Computed values

crystal, space group, case, theory, remark, result
MnCrAl2, Fm-3m, -, MACE-MPA-0 (machine-learned potential), -, volume 13.7 A^3/atom
yttrium orthoniobate (YNbO4), I-4m2, -, DFT-PBE, -, harmonic average of the effective mass of holes over crystal directions 2.803 m_0
caustic soda (NaOH), P21/m, -, PBE0@PBE, -, calculated band gap 5.95 eV
WMo2ReS8, P3m1, biaxially strained by -1% in the (0001) plane, PBE+D3(BJ), -, lattice strain perpendicular to the (0001) planes 0.573 %
MgIr2Si, Fm-3m, -, DFT-PBEsol, -, lowest zone-center optical phonon frequency (negative if imaginary) 155.8 cm^-1
BaPbTi2O6, P4/mmm, on the lattice of BaPbHf2O6, DFT-PBEsol, -, avg. NN distance rNN 2.224 Å; mean Ti-site bond distance (CN = 6) 2.063 Å
Hg6S2SeTe3, Cm, -, SevenNet-0 (machine-learned potential), -, E_form -0.16 eV/atom
dibarium stannate (Ba2SnO4), I4/mmm, -, rigid-ion Morse (force field), -, K0 101 GPa
GeSi6C, Cm, -, DFT-PBEsol, -, D(E) averaged from about 0.2 eV below to about 0.2 eV above EF 0.074 states/eV per atom
InGaO3, R3c, biaxially strained by -0.8% in the (11-20) plane, DFT (LDA), -, strain energy Es 1.305 meV atom⁻¹; mean in-plane stress σ∥ (positive = tensile) -2.441 GPa
InGaPAs, Cm, -, PBE0, -, calculated Eg^dir 1.668 eV
NaLi2F3, Immm, at a pressure of 6 GPa, DFT-PBEsol, without LO-TO splitting, highest phonon wavenumber at q = 0 (without LO–TO splitting) 477 cm^-1
Nb3AsP2, Cm, "Cm site ordering, fraction of unlike pairs = 50%", DFT (LDA), doubtful: it includes the strain energy of another functional's geometry, energy measured from that of the Cm ordering with an unlike-pair fraction of 25% 3.042 meV atom⁻¹
RuRhCo6, Pmm2, +5.4% [010]/[001] shear strain, DFT-PBEsol, -, net spin moment 1.10 Bohr magnetons per atom
CdZn2S3, P3m1, -2.4% [1-100] uniaxial strain, HSE06@PBE, -, calculated band gap 2.36 eV
Ba4Zr3PbO12, Im-3m, -, HSE06@PBE, -, calculated Eg^dir 4.333 eV